Calculated properties

When SrPbTi2O6 in Pmm2 is calculated with DFT-LDA (remark: doubtful), the electron effective mass is 0.68 electron masses. We ran r2SCAN meta-GGA on ZnAlBO4 in I-4 (remark: without LO-TO splitting) and found that its highest zone-center phonon is 936 cm⁻¹. We ran DFT (PBEsol) on InScGaAl2N5 in Cm and found that its shear modulus (Hill average) is 72.85 GPa, its Young's modulus (Hill average) is 191.3 GPa, its highest zone-centre vibration of the computed cell is 726.5 cm⁻¹, its energy of mixing from InGa2Al2N5 and InSc2Al2N5 in the Imm2 structure is 13.34 meV/atom, its Poisson's ratio (Hill average) is 0.313 and its longitudinal speed of sound in a polycrystal is 7.477 km/s. We ran r2SCAN meta-GGA on TaNbC2 in P-6 and found that its formation energy is -0.2 eV per atom. We ran TM on CsCl-type RhZn and found that its volume is 13 Å³ per atom. When AgCu2Al in I4/mmm is calculated with DFT (PBEsol), the density of states within about 0.2 eV of the Fermi level is 0.307 states/eV per atom, the mean Fermi velocity is 9.859 10⁵ m/s, the shear modulus (Hill average) is 40.31 GPa, the Young's modulus (Hill average) is 110.3 GPa, the elastic constant C11 is 156.2 GPa and the elastic constant C12 is 130.8 GPa. We ran SevenNet-0 (machine-learned potential) on Zn3CoN in P4/mmm (uniaxial [001] strain of -1%) and found that its lowest optical phonon at the zone centre (negative if imaginary) is -61.90 cm⁻¹. When PbSi4C3Ge2 in Cm is calculated with DFT (PBEsol), the density of states within about 0.2 eV of the Fermi level is 0.112 states/eV per atom. We ran LDA (VWN) on RuCuTi2 in Fm-3m (on the lattice of RuCuAl2) and found that its density of states within about 0.2 eV of the Fermi level is 0.752 states/eV per atom and its mean Fermi velocity is 3.506 10⁵ m/s. When KLiMgTe2 in P3m1 is calculated with LDA+U, the elastic Debye temperature is 217.2 K. Experiment gives unstrained GaAs (zincblende, F-43m) a band gap of 1.43 eV. When SC16 GaAs in Pa-3 (+1% uniaxial strain along [001]) is calculated with r2SCAN meta-GGA, the computed band gap is 0.0 eV. In experiments on unstrained CsF (rocksalt, Fm-3m), the band gap is 9.9 eV. When NaCl-type CsF (+2.25% biaxial strain in (001), no Poisson relaxation) is calculated with DFT (PBEsol), the computed band gap is 5.2 eV. When SnGe3 in R3m (+1% isotropic strain within the (0001) plane) is calculated with optB88-vdW, the volume is 28 Å³ per atom. We ran PBEsol+SOC on LaZrPd2Sb2 in P-3m1 and found that its density of states within about 0.2 eV of the Fermi level is 0.540 states/eV per atom. When Ir2CuPtAl4 in C222 is calculated with r2SCAN meta-GGA, the volume is 14 Å³ per atom. We ran HSE06 hybrid DFT on NiAs-type NbS (uniaxial [1-100] strain of -2%) (remark: without LO-TO splitting) and found that its highest zone-center phonon is 400 cm⁻¹.